Simulation summary

| compound | system | functional | remark | result |
|---|---|---|---|---|
| amorphous In-Ga oxide (In:Ga = 1:2) | O atom (bonded to 2 In and 2 Ga; 3.98 Å from the defect) at interstitial H (charge -1; as H on metal; nearest metals Ga at 1.5 Å, Ga at 2.8 Å, Ga at 3.0 Å, Ga at 3.3 Å and In at 3.4 Å) | LAK on r²SCAN geometries | such values missed their lab check; a learned potential made the glass; usually not the lowest form at this charge; the sign means little, as η is near 1 | electric quadrupole coupling constant C_Q of the O-17 nucleus -3.75 MHz |
| amorphous Ga2O3 (a-Ga2O3) | O atom (bonded to 3 Ga; 3.32 Å from the defect) at interstitial H (charge -1; as H on metal; nearest metals Ga at 1.5 Å, Ga at 2.5 Å, Ga at 2.8 Å, Ga at 3.2 Å and Ga at 3.4 Å) | LAK on r²SCAN geometries | such values missed their lab check; a learned potential made the glass; usually not the lowest form at this charge | electric quadrupole coupling constant C_Q of the O-17 nucleus 5.46 MHz |
| non-crystalline In-Zn oxide of metal composition In:Zn = 2:1 | O atom (bonded to 2 In and 2 Zn at 1.97 to 2.23 Å), quenched structure 3, no defects | HSE06 on r²SCAN geometries | such values missed their lab check; a learned potential made the glass | electric quadrupole coupling constant C_Q of the O-17 nucleus -0.82 MHz |
| non-crystalline In–Ga–Zn oxide with [In]:[Ga]:[Zn] = 2:3:1 | O atom (bonded to 1 In and 3 Ga; 3.67 Å from the defect) at interstitial H (charge -1; as a hydroxyl; nearest metals Ga at 2.3 Å, In at 2.7 Å, In at 2.8 Å, In at 3.1 Å and Ga at 3.2 Å) | HSE06 on r²SCAN geometries | such values missed their lab check; a learned potential made the glass; it may ionize in a larger cell; metals trap two of the electrons, and in HSE06 such forms are almost never as stable as charge +1 | electric quadrupole coupling constant C_Q of the O-17 nucleus 3.39 MHz |
| amorphous Ga-Zn oxide (Ga:Zn = 2:1) | O atom (bonded to 2 Ga and 1 Zn at 1.80 to 1.96 Å), defect-free, quenched sample 7 | r2SCAN meta-GGA | such values missed their lab check; a learned potential made the glass | electric quadrupole coupling constant C_Q of the O-17 nucleus 4.22 MHz; quadrupole asymmetry parameter η 0.85 |
| non-crystalline In-Ga oxide of metal composition In:Ga = 1:1 | O atom (bonded to 3 Ga; 2.73 Å from the defect) at an O vacancy (charge +2; the missing O was bonded to 1 In and 3 Ga; nearest metals Ga at 2.2 Å, Ga at 2.3 Å, Ga at 2.3 Å, In at 2.7 Å and Ga at 3.0 Å) | LAK on r²SCAN geometries | such values missed their lab check; a learned potential made the glass | electric quadrupole coupling constant C_Q of the O-17 nucleus 5.78 MHz |
| non-crystalline In-Ga oxide of metal composition In:Ga = 1:5 | O atom (bonded to 1 In and 2 Ga; 3.20 Å from the defect) at interstitial H (charge -1; as a hydroxyl; nearest metals Ga at 2.6 Å, Ga at 2.7 Å, Ga at 2.8 Å, Ga at 2.9 Å and Ga at 3.0 Å) | r2SCAN meta-GGA | such values missed their lab check; a learned potential made the glass; metals trap two of the electrons, and in HSE06 such forms are almost never as stable as charge +1; includes a lasting rearrangement of the glass | electric quadrupole coupling constant C_Q of the O-17 nucleus 6.03 MHz; quadrupole asymmetry parameter η 0.31 |
| non-crystalline In–Ga–Zn oxide with [In]:[Ga]:[Zn] = 2:1:3 | O atom (bonded to 1 In, 1 Ga and 2 Zn; 2.36 Å from the defect) at an O vacancy holding two H (charge +2; as one H on metal and a hydroxyl; the missing O was bonded to 3 In and 1 Zn; nearest metals In at 2.1 Å, In at 2.1 Å, Zn at 2.5 Å, In at 2.6 Å and Zn at 3.2 Å) | LAK on r²SCAN geometries | such values missed their lab check; a learned potential made the glass | electric quadrupole coupling constant C_Q of the O-17 nucleus 2.17 MHz |
| amorphous In-Ga-Zn oxide (In:Ga:Zn = 3:1:1) | O atom (bonded to 3 In and 1 Ga; 3.06 Å from the defect) at an O vacancy (charge 0; the missing O was bonded to 3 In; nearest metals In at 1.7 Å, In at 1.9 Å, In at 2.0 Å, In at 3.6 Å and Zn at 3.7 Å) | r2SCAN meta-GGA | such values missed their lab check; a learned potential made the glass | electric quadrupole coupling constant C_Q of the O-17 nucleus -2.06 MHz; quadrupole asymmetry parameter η 0.85 |
| non-crystalline In–Ga–Zn oxide with [In]:[Ga]:[Zn] = 1:3:6 | O atom (bonded to 1 In, 1 Ga and 2 Zn; 2.71 Å from the defect) at interstitial H (charge -1; as H on metal; nearest metals Zn at 1.7 Å, Ga at 1.9 Å, Ga at 2.8 Å, In at 2.8 Å and Zn at 2.9 Å) | HSE06 on r²SCAN geometries | such values missed their lab check; a learned potential made the glass; usually not the lowest form at this charge; the sign means little, as η is near 1 | electric quadrupole coupling constant C_Q of the O-17 nucleus -2.55 MHz |
| non-crystalline In–Ga–Zn oxide with [In]:[Ga]:[Zn] = 1:4:1 | O atom (bonded to 2 Ga and 1 Zn; 3.57 Å from the defect) at an O vacancy (charge +2; the missing O was bonded to 1 In, 2 Ga and 1 Zn; nearest metals Ga at 1.9 Å, Zn at 2.2 Å, In at 2.3 Å, Ga at 2.4 Å and Ga at 3.5 Å) | HSE06 on r²SCAN geometries | such values missed their lab check; a learned potential made the glass; includes a lasting rearrangement of the glass | electric quadrupole coupling constant C_Q of the O-17 nucleus 4.06 MHz |
| non-crystalline In-Zn oxide of metal composition In:Zn = 5:1 | O atom (bonded to 1 In and 3 Zn; 3.31 Å from the defect) at an O vacancy with one H 3.4 Å away (charge -1; as H on metal; the missing O was bonded to 3 In and 1 Zn; the metals nearest to the vacant site are In at 1.7 Å, In at 2.0 Å, In at 2.4 Å, In at 2.5 Å and Zn at 3.7 Å) | HSE06 on r²SCAN geometries | such values missed their lab check; a learned potential made the glass; the structure isn't a minimum in HSE06; it may ionize in a larger cell; metals trap two of the electrons, and in HSE06 such forms are almost never as stable as charge +1 | electric quadrupole coupling constant C_Q of the O-17 nucleus 2.36 MHz |
| amorphous In2O3 (a-In2O3) | O atom (of a hydroxyl; neighbours In at 2.19 Å (which has 5 O), In at 2.31 Å (6 O), In at 2.47 Å (5 O); H at 0.974 Å; 0.97 Å from the defect) at interstitial H (charge +1; as a hydroxyl; nearest metals In at 2.6 Å, In at 2.7 Å, In at 3.1 Å, In at 3.3 Å and In at 3.4 Å) | r2SCAN meta-GGA | such values missed their lab check; a learned potential made the glass; includes a lasting rearrangement of the glass | electric quadrupole coupling constant C_Q of the O-17 nucleus -5.94 MHz; quadrupole asymmetry parameter η 0.60 |
| amorphous Ga-Zn oxide (Ga:Zn = 1:1) | O atom (bonded to 2 Ga and 2 Zn; 2.48 Å from the defect) at an O vacancy (charge 0; the missing O was bonded to 2 Ga and 1 Zn; nearest metals Ga at 1.2 Å, Ga at 1.7 Å, Zn at 2.7 Å, Ga at 3.1 Å and Zn at 3.3 Å) | LAK on r²SCAN geometries | such values missed their lab check; a learned potential made the glass | electric quadrupole coupling constant C_Q of the O-17 nucleus -2.90 MHz |
| non-crystalline In–Ga–Zn oxide with [In]:[Ga]:[Zn] = 5:1:3 | O atom (bonded to 2 In and 2 Zn; 2.75 Å from the defect) at two interstitial H from a split H2 (charge 0; as one H on metal and a hydroxyl; the metals nearest to either H are Zn at 1.7 Å, Zn at 2.0 Å, In at 2.5 Å, In at 2.6 Å and In at 2.6 Å) | r2SCAN meta-GGA | such values missed their lab check; a learned potential made the glass | electric quadrupole coupling constant C_Q of the O-17 nucleus 2.69 MHz; quadrupole asymmetry parameter η 0.73 |
| non-crystalline Ga-Zn oxide of metal composition Ga:Zn = 1:5 | O atom (bonded to 1 Ga and 2 Zn at 1.85 to 1.98 Å), quenched structure 5, no defects | r2SCAN meta-GGA | such values missed their lab check; a learned potential made the glass | electric quadrupole coupling constant C_Q of the O-17 nucleus 5.08 MHz; quadrupole asymmetry parameter η 0.45 |
| non-crystalline In-Zn oxide of metal composition In:Zn = 1:2 | O atom (bonded to 2 In and 2 Zn; 3.56 Å from the defect) at an O vacancy holding one H (charge -1; as H on metal; the missing O was bonded to 4 Zn; nearest metals Zn at 1.7 Å, Zn at 1.8 Å, Zn at 2.3 Å, Zn at 3.2 Å and Zn at 3.4 Å) | HSE06 on r²SCAN geometries | such values missed their lab check; a learned potential made the glass; it may ionize in a larger cell; metals trap two of the electrons, and in HSE06 such forms are almost never as stable as charge +1; includes a lasting rearrangement of the glass | electric quadrupole coupling constant C_Q of the O-17 nucleus 2.15 MHz |
| non-crystalline Ga-Zn oxide of metal composition Ga:Zn = 1:2 | O atom (bonded to 1 Ga and 3 Zn; to 1 Ga and 2 Zn without the defect; 3.88 Å from the defect) at interstitial H (charge +1; as a hydroxyl; nearest metals Zn at 2.3 Å, Zn at 2.5 Å, Ga at 2.6 Å, Zn at 2.8 Å and Zn at 2.9 Å) | r2SCAN meta-GGA | such values missed their lab check; a learned potential made the glass | electric quadrupole coupling constant C_Q of the O-17 nucleus -2.57 MHz; quadrupole asymmetry parameter η 0.25 |
| non-crystalline In–Ga–Zn oxide with [In]:[Ga]:[Zn] = 1:2:1 | O atom (bonded to 2 In and 1 Ga; 3.55 Å from the defect) at an O vacancy holding two H (charge 0; as two H on metals; the missing O was bonded to 2 Ga and 1 Zn; nearest metals Zn at 1.7 Å, Ga at 1.9 Å, Ga at 2.1 Å, Ga at 3.1 Å and Zn at 3.3 Å) | LAK on r²SCAN geometries | such values missed their lab check; a learned potential made the glass | electric quadrupole coupling constant C_Q of the O-17 nucleus 4.21 MHz |
| non-crystalline InGaZnO4 formed by cooling at 270 kelvin per picosecond | O atom (neighbours In at 2.03 Å (which has 5 O), In at 2.07 Å (5 O), In at 2.10 Å (6 O); 2.58 Å from the defect) at an O vacancy with one H 4.6 Å away (charge +1; as H on metal; the missing O was bonded to 1 In and 3 Zn; the metals nearest to the vacant site are Zn at 1.9 Å, Zn at 2.3 Å, In at 2.6 Å, Zn at 2.9 Å and Ga at 3.2 Å) | LAK on r²SCAN geometries | such values missed their lab check; a learned potential made the glass; includes a lasting rearrangement of the glass | electric quadrupole coupling constant C_Q of the O-17 nucleus 4.75 MHz; quadrupole asymmetry parameter η 0.32 |
| non-crystalline In–Ga–Zn oxide with [In]:[Ga]:[Zn] = 10:1:1 | O atom (bonded to 4 In at 2.09 to 2.33 Å), quenched structure 5, no defects | r2SCAN meta-GGA | such values missed their lab check; a learned potential made the glass | electric quadrupole coupling constant C_Q of the O-17 nucleus -2.28 MHz; quadrupole asymmetry parameter η 0.83 |
| amorphous In-Ga oxide (In:Ga = 2:1) | O atom (bonded to 4 In; 3.87 Å from the defect) at interstitial H (charge +1; as a hydroxyl; nearest metals In at 2.5 Å, In at 2.6 Å, In at 2.8 Å, Ga at 2.8 Å and In at 3.1 Å) | r2SCAN meta-GGA | such values missed their lab check; a learned potential made the glass | electric quadrupole coupling constant C_Q of the O-17 nucleus -2.80 MHz; quadrupole asymmetry parameter η 0.36 |
| non-crystalline Ga-Zn oxide of metal composition Ga:Zn = 5:1 | O atom (bonded to 3 Ga; 3.02 Å from the defect) at an O vacancy (charge +2; the missing O was bonded to 4 Ga; nearest metals Ga at 2.0 Å, Ga at 2.1 Å, Ga at 2.3 Å, Ga at 2.4 Å and Ga at 3.6 Å) | r2SCAN meta-GGA | such values missed their lab check; a learned potential made the glass | electric quadrupole coupling constant C_Q of the O-17 nucleus 5.69 MHz; quadrupole asymmetry parameter η 0.13 |
| non-crystalline In-Zn oxide of metal composition In:Zn = 1:5 | O atom (bonded to 3 Zn; to 4 Zn without the defect; 2.98 Å from the defect) at interstitial H (charge -1; as H on metal; nearest metals Zn at 1.6 Å, Zn at 1.7 Å, Zn at 2.4 Å, Zn at 2.5 Å and In at 3.1 Å) | LAK on r²SCAN geometries | such values missed their lab check; a learned potential made the glass; usually not the lowest form at this charge | electric quadrupole coupling constant C_Q of the O-17 nucleus -3.85 MHz |
| non-crystalline In–Ga–Zn oxide with [In]:[Ga]:[Zn] = 2:1:2 | O atom (bonded to 1 In, 1 Ga and 2 Zn; 3.61 Å from the defect) at an O vacancy (charge 0; the missing O was bonded to 2 In and 1 Ga; nearest metals In at 1.5 Å, In at 2.0 Å, Ga at 2.1 Å, Ga at 3.2 Å and Zn at 3.4 Å) | LAK on r²SCAN geometries | such values missed their lab check; a learned potential made the glass; the sign means little, as η is near 1 | electric quadrupole coupling constant C_Q of the O-17 nucleus -1.95 MHz |
| non-crystalline In–Ga–Zn oxide with [In]:[Ga]:[Zn] = 4:1:1 | O atom (bonded to 2 In, 1 Ga and 1 Zn; 2.91 Å from the defect) at interstitial H (charge -1; as a hydroxyl; nearest metals In at 2.6 Å, In at 2.7 Å, In at 2.7 Å, In at 2.7 Å and In at 2.7 Å) | HSE06 on r²SCAN geometries | such values missed their lab check; a learned potential made the glass; the structure isn't a minimum in HSE06; it may ionize in a larger cell; metals trap two of the electrons, and in HSE06 such forms are almost never as stable as charge +1 | electric quadrupole coupling constant C_Q of the O-17 nucleus -2.70 MHz |
| non-crystalline In-Zn oxide of metal composition In:Zn = 1:3 | O atom (bonded to 3 In and 1 Zn; 3.83 Å from the defect) at interstitial H (charge +1; as a hydroxyl; nearest metals Zn at 2.3 Å, Zn at 2.4 Å, In at 2.6 Å, In at 2.8 Å and In at 2.9 Å) | LAK on r²SCAN geometries | such values missed their lab check; a learned potential made the glass | electric quadrupole coupling constant C_Q of the O-17 nucleus 2.15 MHz |
| non-crystalline In–Ga–Zn oxide with [In]:[Ga]:[Zn] = 5:1:6 | O atom (bonded to 2 In and 2 Zn; 2.85 Å from the defect) (the lower in coupling of 2 such) at an O vacancy with one H 2.4 Å away (charge -1; as H on metal; the missing O was bonded to 1 In and 2 Zn; the metals nearest to the vacant site are Zn at 1.5 Å, Zn at 1.6 Å, In at 2.4 Å, Zn at 2.8 Å and Zn at 2.9 Å) | r2SCAN meta-GGA | such values missed their lab check; a learned potential made the glass; it may ionize in a larger cell; metals trap two of the electrons, and in HSE06 such forms are almost never as stable as charge +1 | electric quadrupole coupling constant C_Q of the O-17 nucleus -3.39 MHz; quadrupole asymmetry parameter η 0.74 |
| amorphous In-Ga oxide (In:Ga = 3:1) | O atom (bonded to 4 In; 3.93 Å from the defect) at interstitial H (charge +1; as a hydroxyl; nearest metals Ga at 2.4 Å, In at 2.6 Å, In at 2.7 Å, In at 2.9 Å and In at 3.1 Å) | LAK on r²SCAN geometries | such values missed their lab check; a learned potential made the glass | electric quadrupole coupling constant C_Q of the O-17 nucleus 2.74 MHz |